{"formula": "AlSe", "sg": "Pnnm", "xc": "r2SCAN meta-GGA", "hole Fröhlich coupling constant α": 1.04, "hole Fröhlich polaron binding energy E_pol [meV]": 37.2, "average LO phonon energy [meV]": 35, "ε∞ (polaron model input)": 6.02, "static dielectric constant ε0 in the Fröhlich polaron model": 8.7}